{"formula": "CaAcAgTe3", "sg": "P21/m", "case": "La replacing Ca", "xc": "r2SCAN+rVV10 with HSE06 band edges", "transition level above valence band (+1/0) [eV]": 1.45, "transition level below conduction band (+1/0) [eV]": 0.03}